Simulation summary

r2SCAN-D4/SMD//B3LYP-D4 with 12 explicit outer waters run on the aqueous half-reaction [Cu(C2H3O2)(H2O)5]⁺ + e⁻ ⇌ [Cu(C2H3O2)(H2O)] + 4 H2O, ligand, in any protonation state: acetate (remark: the method's mean absolute error on like measurements is 0.30 V) finished: standard potential E° vs. SHE = 0.05 V
PBE0-D3(BJ)/SMD//B3LYP-D4 with no outer waters and a literature proton hydration energy run on aqueous half-reaction [Cu(C6H5N3)(H2O)5]²⁺ + e⁻ ⇌ [Cu(C6H5N3)(H2O)2]⁺ + 3 H2O, ligand, in any protonation state: benzotriazole (remark: the same calculation in ωB97M-V/SMD missed its lab check; the method's mean absolute error on like measurements is 0.38 V; a structure keeps a stray imaginary mode) finished: standard potential E° vs. SHE = 0.73 V
ωB97M-V/SMD//B3LYP-D4 with 12 explicit outer waters run on aqueous [Ru(OH)2(H2O)4]⁺/[Ru(OH)2(H2O)4] redox couple (remark: the method's mean absolute error on like measurements is 0.19 V) finished: standard potential E° vs. SHE = -0.59 V
r2SCAN-D4/SMD//B3LYP-D4 with no outer waters and a literature proton hydration energy run on aqueous half-reaction [RuF5(H2O)]⁻ + e⁻ ⇌ [RuF5(H2O)]²⁻ (remark: the same calculation in ωB97M-V/SMD missed its lab check; the method's mean absolute error on like measurements is 0.26 V) finished: standard potential E° vs. SHE = -0.51 V
r2SCAN-D4/SMD//B3LYP-D4 with no outer waters and a literature proton hydration energy run on aqueous [Fe(C2O4)(H2O)4]⁺/[Fe(C2O4)(H2O)4] redox couple, ligand, in any protonation state: oxalate (remark: the same calculation in ωB97M-V/SMD missed its lab check; the method's mean absolute error on like measurements is 0.26 V) finished: standard potential E° vs. SHE = 0.36 V
ωB97M-V/SMD//B3LYP-D4 with no outer waters and a literature proton hydration energy run on the aqueous half-reaction [Ir(OH)6]²⁻ + e⁻ ⇌ [Ir(OH)6]³⁻ (remark: this method missed its lab check; the method's mean absolute error on like measurements is 0.49 V) finished: standard potential E° vs. SHE = -0.69 V
ωB97M-V/SMD//B3LYP-D4 with no outer waters and a literature proton hydration energy run on aqueous half-reaction [MnO3(OH)] + e⁻ ⇌ [MnO3(OH)]⁻ (remark: this method missed its lab check; the method's mean absolute error on like measurements is 0.49 V) finished: standard potential E° vs. SHE = 2.16 V
LC-ωPBE-D3(BJ)/SMD//B3LYP-D4 with no outer waters run on aqueous half-reaction [RuO2F2(OH)]⁻ + H2O + 2 H⁺ + 2 e⁻ ⇌ [RuF2(OH)3(H2O)]⁻ (remark: the same calculation in ωB97M-V/SMD missed its lab check; the method's mean absolute error on like measurements is 0.44 V) finished: standard potential E° vs. SHE = 1.23 V